First-principles data

formula & symmetry & system & theory & remark & result & experimental value \\
\hline
NaBiS2 & R-3m & +0.8% biaxial strain in the (0001) plane & PBEsol & doubtful & orientationally averaged effective hole mass (harmonic average) 0.777 m₀ & - \\
Ga2AlAs3 & I-4m2 & - & PBE & - & volume 24 Å^3/atom & - \\
InAl3As4 & Cm & - & WC & - & calculated smallest direct gap 1.092 eV & - \\
rock-salt CsI & - & +2% equibiaxial strain in (111) & HSE06@PBE & - & calculated band-gap energy 4.9 eV & unstrained CsI (Pm-3m): band gap 6.4 eV \\
GaAlN2 & R-3m, No. 166 & under 3 GPa & PBEsol & - & ΔV/V0 -1.170 % & - \\
SF4 & P212121 & - & LDA & - & orientationally averaged effective hole mass (harmonic average) 3.818 m₀ & - \\
Cd4S3Te & P3m1, No. 156 & - & PBEsol+D3 & - & frequency of the lowest Γ-point optical mode (negative values denote imaginary frequencies) 18.60 cm^-1 & - \\
MoSiC2 & P3m1, No. 156 & +2% equibiaxial strain in (10-10) & WC & - & calculated band-gap energy 0.0 eV & - \\
K2TaVO6 & Fm-3m & - & PBEsol & doubtful & orientationally averaged effective hole mass (harmonic average) 1.428 m₀ & - \\
LiCrSSe & R3m & - & PBE & - & E_f -0.9 eV per atom & - \\
HfZrSi2O8 & C222, No. 21 & - & PBE+U & - & calculated band-gap energy 3.7 eV & - \\
PtNi3Ge4 & Pm, No. 6 & +1.5% equibiaxial strain in (001) & PET-OMat-S (machine-learned potential) & - & volume 15 Å^3/atom & - \\
TaWSSe3 & P3m1, No. 156 & -1.5% [11-20] uniaxial strain & PBE+D3(BJ) & - & unit-cell parameter a 3.316 angstrom; unit-cell edge length c 12.56 angstrom; crystallographic density Dx 8.882 g/cm3; average nearest-neighbour interatomic distance 2.516 angstrom; distance from tantalum to the closest atom in its first coordination shell 2.566 angstrom; largest Ta–ligand distance in the first coordination shell 2.580 angstrom & - \\
CrWN2 & P-6m2, No. 187 & ε_biax = -1.5% in the (0001) plane, all other strains zero & PBE & - & density of states N(E) averaged over approximately EF ± 0.2 eV 0.758 states/eV per atom; ⟨vF⟩ 3.626 10⁵ m/s; maximum spin magnetic moment on a single atom 0.000 μ_B & - \\
ReO3-type WO3 & - & +2% equibiaxial strain in (001) & PBEsol & - & strain-induced change in total energy 21.32 meV per atom; average in-plane stress (tensile positive) 12.17 GPa & - \\
GaAl5N6 & P3m1 & - & PBE & doubtful: it includes the strain energy of another functional's geometry & E_f -1.2 eV per atom & - \\